1. amorphous SiO2 surface with 4.1 OH groups per square nanometer, reaction (O)2Si(SiCl3)Cl* + H2O → (O)2Si(SiCl3)(OH)* + HCl (co-reactant's ligand exchange; following O-H* + Si2Cl6 → O-Si(SiCl3)Cl2* + HCl and then O-H* + O-Si(SiCl3)Cl2* → (O)2Si(SiCl3)Cl* + HCl; the grafted Si is bonded to two O of the surface; SiCl3 = trichlorosilyl), lateral cell size 1.45 nm²: r²SCAN+rVV10 (remark: not checked against measurements; one patch of a glass that a learned potential made) E(pre-reaction complex) − E(surface) − E(gas-phase reactant) -0.57 eV, reaction energy from separated reactants to separated products -0.14 eV, reaction energy ΔE from non-interacting reactants to adsorbed products, desorption not included -0.60 eV, energy of desorption of the volatile reaction product 0.46 eV